First-principles data

Cd2Sn2AsP2Sb in C2 by GGA-PBEsol (remark: without LO-TO splitting) => highest optical phonon frequency at Γ 308 1/cm